At the transition-state theory on r2SCAN+rVV10 level, TiCl4 adsorbed on Mo (110), bare (in-plane cell area 1.12 nm²) (remark: the adsorbed molecule has a nearly broken bond) shows an Arrhenius Ea for molecular desorption at 250 °C of 3.92 eV, a log10 of the prefactor of molecular desorption in s⁻¹ at 250 °C of 16.6, a log10[k_des,mol (s⁻¹)] at 150 °C of -30.1, a log10[k_des,mol (s⁻¹)] at 250 °C of -21.2, a log10[k_des,mol (s⁻¹)] at 350 °C of -15.1 and a log10[k_des,mol (s⁻¹)] at 450 °C of -10.8.

According to transition-state theory on HSE06-D3(BJ)//r2SCAN+rVV10, bis(ethylcyclopentadienyl)ruthenium adsorbed on a full inhibitor layer of HCOOH (bound by HCOOH + NH2* → CHO2* + NH3; 4.3 per nm²), less one molecule per cell, on amorphous Si3N4 with 4.3 NH2 and 4.3 NH per 100 Å² of surface (in-plane cell area 1.16 nm²) (remark: not checked against measurements; crowded by its periodic images; one patch of a glass that a learned potential made; the slab has a lower form; with estimated vibrations) has an Arrhenius Ea for molecular desorption at 250 °C of 1.00 eV, a log10[k_des,mol (s⁻¹)] at 150 °C of 6.4, a log10[k_des,mol (s⁻¹)] at 250 °C of 8.6 and a log10[k_des,mol (s⁻¹)] at 350 °C of 10.2.

At the transition-state theory on rev-vdW-DF2//r2SCAN+rVV10 level, (1,3-cyclohexadiene)(p-cymene)ruthenium adsorbed on amorphous WO3 surface bearing 4.1 OH groups per square nanometer, a model of the native oxide on W metal (in-plane cell area 1.46 nm²) (remark: not checked against measurements; an electron probably moves on adsorption; one patch of a glass that a learned potential made; the adsorbed molecule is an ion) shows an Arrhenius Ea for molecular desorption at 250 °C of 0.88 eV, a log10[k_des,mol (s⁻¹)] at 150 °C of 8.0, a log10[k_des,mol (s⁻¹)] at 250 °C of 10.0, a log10[k_des,mol (s⁻¹)] at 350 °C of 11.4 and a log10[k_des,mol (s⁻¹)] at 450 °C of 12.3.

According to transition-state theory on HSE06-D3(BJ)//r2SCAN+rVV10, BCl3 adsorbed on SiO2 (amorphous, dried, strained exposed Si, 1.4 free OH/nm²) (in-plane cell area 1.45 nm²) (remark: not checked against measurements; one patch of a glass that a learned potential made; the slab has a lower form) has an Arrhenius Ea for molecular desorption at 250 °C of 0.55 eV, a log10[k_des,mol (s⁻¹)] at 150 °C of 10.2, a log10[k_des,mol (s⁻¹)] at 250 °C of 11.5, a log10[k_des,mol (s⁻¹)] at 350 °C of 12.3 and a log10[k_des,mol (s⁻¹)] at 450 °C of 12.9.

According to transition-state theory on ωB97M-V//r2SCAN+rVV10, tetrakis(tert-butoxo)hafnium adsorbed on a full inhibitor layer of butanethiol (bound by BuSH + OH* → C4H9S* + H2O; 3.3 per nm²), less one molecule per cell, on amorphous HfO2 with 6.7×10¹⁴ OH/cm² (in-plane cell area 1.19 nm²) (remark: not checked against measurements; crowded by its periodic images; one patch of a glass that a learned potential made; with estimated vibrations) has an Arrhenius Ea for molecular desorption at 250 °C of 1.13 eV, a log10[k_des,mol (s⁻¹)] at 150 °C of 7.4, a log10[k_des,mol (s⁻¹)] at 250 °C of 10.0 and a log10[k_des,mol (s⁻¹)] at 350 °C of 11.7.

At the transition-state theory on rev-vdW-DF2//r2SCAN+rVV10 level, SiH4 adsorbed on amorphous Al2O3 with 7.2 OH per nm² (1.11 nm² cell) (remark: not checked against measurements; includes a surface proton's move; one patch of a glass that a learned potential made; the slab has a lower form) shows an Arrhenius Ea for molecular desorption at 250 °C of 0.24 eV, a log10[k_des,mol (s⁻¹)] at 150 °C of 11.8, a log10[k_des,mol (s⁻¹)] at 250 °C of 12.4, a log10[k_des,mol (s⁻¹)] at 350 °C of 12.8 and a log10[k_des,mol (s⁻¹)] at 450 °C of 13.0.

According to transition-state theory on optB88-vdW//r2SCAN+rVV10, tricarbonyl(trimethylenemethane)ruthenium adsorbed on a full inhibitor layer of butanethiol (bound by BuSH → C4H9* + S* + ½ H2; 2.7 per nm²) on W (110), bare (in-plane cell area 1.48 nm²) (remark: not checked against measurements; with estimated vibrations) has an Arrhenius Ea for molecular desorption at 250 °C of 0.62 eV, a log10[k_des,mol (s⁻¹)] at 150 °C of 10.2, a log10[k_des,mol (s⁻¹)] at 250 °C of 11.6 and a log10[k_des,mol (s⁻¹)] at 350 °C of 12.5.

According to transition-state theory on optB88-vdW//r2SCAN+rVV10, (cyclopentadienyl)tris(dimethylamido)hafnium adsorbed on a full inhibitor layer of methanethiol (bound by MeSH → CH3S* + ½ H2; 6.1 per nm²), less one molecule per cell, on Cu (111), bare (in-plane cell area 1.48 nm²) (remark: not checked against measurements; with estimated vibrations) has an Arrhenius Ea for molecular desorption at 250 °C of 0.96 eV, a log10[k_des,mol (s⁻¹)] at 150 °C of 7.7, a log10[k_des,mol (s⁻¹)] at 250 °C of 9.9 and a log10[k_des,mol (s⁻¹)] at 350 °C of 11.4.

At the transition-state theory on rev-vdW-DF2//r2SCAN+rVV10 level, bis(cyclopentadienyl)dihydridomolybdenum adsorbed on Cu2O(100) slab with 5.6 bridge-bonded OH per nm² (native Cu oxide model) (in-plane cell area 1.43 nm²) (remark: not checked against measurements) shows an Arrhenius Ea for molecular desorption at 250 °C of 0.76 eV, a log10[k_des,mol (s⁻¹)] at 150 °C of 8.1, a log10[k_des,mol (s⁻¹)] at 250 °C of 9.9, a log10[k_des,mol (s⁻¹)] at 350 °C of 11.0 and a log10[k_des,mol (s⁻¹)] at 450 °C of 11.8.

At the transition-state theory on optB88-vdW//r2SCAN+rVV10 level, tricarbonyl(trimethylenemethane)ruthenium adsorbed on a full inhibitor layer of 1,2,4-triazole (bound by triazole → C2H3N3*; 3.8 per nm²) on bare Ru(0001) (1.57 nm² cell) (remark: not checked against measurements; the adsorbed precursor has a lower state, perhaps behind a barrier; with estimated vibrations) shows an Arrhenius Ea for molecular desorption at 250 °C of 0.67 eV, a log10[k_des,mol (s⁻¹)] at 150 °C of 9.5, a log10[k_des,mol (s⁻¹)] at 250 °C of 11.1 and a log10[k_des,mol (s⁻¹)] at 350 °C of 12.1.

At the transition-state theory on HSE06-D3(BJ)//r2SCAN+rVV10 level, butylphosphonic acid adsorbed on amorphous TiO2 with 4.1×10¹⁴ OH/cm² (in-plane cell area 1.46 nm²) (remark: not checked against measurements; one patch of a glass that a learned potential made) shows an Arrhenius Ea for molecular desorption at 250 °C of 2.25 eV, a log10[k_des,mol (s⁻¹)] at 150 °C of -5.7, a log10[k_des,mol (s⁻¹)] at 250 °C of -0.5, a log10[k_des,mol (s⁻¹)] at 350 °C of 2.9 and a log10[k_des,mol (s⁻¹)] at 450 °C of 5.4.

According to transition-state theory on rev-vdW-DF2//r2SCAN+rVV10, ethanol adsorbed on clean (001) surface of C54-TiSi2 (in-plane cell area 1.57 nm²) (remark: not checked against measurements; the slab has a lower form) has an Arrhenius Ea for molecular desorption at 250 °C of 1.04 eV, a log10[k_des,mol (s⁻¹)] at 150 °C of 3.8, a log10[k_des,mol (s⁻¹)] at 250 °C of 6.2, a log10[k_des,mol (s⁻¹)] at 350 °C of 7.8 and a log10[k_des,mol (s⁻¹)] at 450 °C of 8.9.

At the transition-state theory on r2SCAN+rVV10 level, bis(tert-butylimido)bis(dimethylamido)molybdenum adsorbed on a full inhibitor layer of acetylacetone (enol) (bound by Hacac → C5H7O2* + ½ H2; 3.4 per nm²), less one molecule per cell, on TiN (100), bare (in-plane cell area 1.78 nm²) (remark: not checked against measurements; with estimated vibrations) shows an Arrhenius Ea for molecular desorption at 250 °C of 0.72 eV, a log10 of the prefactor of molecular desorption in s⁻¹ at 250 °C of 19.7, a log10[k_des,mol (s⁻¹)] at 150 °C of 11.1 and a log10[k_des,mol (s⁻¹)] at 250 °C of 12.7.

According to transition-state theory on optB88-vdW//r2SCAN+rVV10, tricarbonyl(2,3-dimethylbutadiene)ruthenium adsorbed on wurtzite CoO(0001) with 5.7 bridging OH per nm² (a model of cobalt's native oxide) (1.40 nm² cell) (remark: not checked against measurements; this method nearly closes the oxide's gap) has an Arrhenius Ea for molecular desorption at 250 °C of 0.65 eV, a log10[k_des,mol (s⁻¹)] at 150 °C of 10.0, a log10[k_des,mol (s⁻¹)] at 250 °C of 11.5 and a log10[k_des,mol (s⁻¹)] at 350 °C of 12.5.

At the transition-state theory on HSE06-D3(BJ)//r2SCAN+rVV10 level, H2O adsorbed on a full inhibitor layer of aniline (bound by aniline + OH* → C6H6N* + H2O; 3.9 per nm²) on amorphous Ta2O5 with 4.7×10¹⁴ OH/cm² (in-plane cell area 1.27 nm²) (remark: r2SCAN+rVV10 missed its lab check on layers' densities and losses; one patch of a glass that a learned potential made; the slab has a lower form) shows an Arrhenius Ea for molecular desorption at 250 °C of 0.68 eV, a log10[k_des,mol (s⁻¹)] at 150 °C of 8.0, a log10[k_des,mol (s⁻¹)] at 250 °C of 9.6, a log10[k_des,mol (s⁻¹)] at 350 °C of 10.6 and a log10[k_des,mol (s⁻¹)] at 450 °C of 11.3.

At the transition-state theory on r2SCAN+rVV10 level, tricarbonyl(trimethylenemethane)ruthenium adsorbed on a full inhibitor layer of aniline (bound by aniline + OH* → C6H6N* + H2O; 2.3 per nm²), less one molecule per cell, on hydroxylated (-111) surface of monoclinic ZrO2, with 4.5 bridging OH groups per nm² (in-plane cell area 1.33 nm²) (remark: not checked against measurements; with estimated vibrations) shows an Arrhenius Ea for molecular desorption at 250 °C of 0.94 eV, a log10 of the prefactor of molecular desorption in s⁻¹ at 250 °C of 16.9, a log10[k_des,mol (s⁻¹)] at 150 °C of 5.7, a log10[k_des,mol (s⁻¹)] at 250 °C of 7.9 and a log10[k_des,mol (s⁻¹)] at 350 °C of 9.3.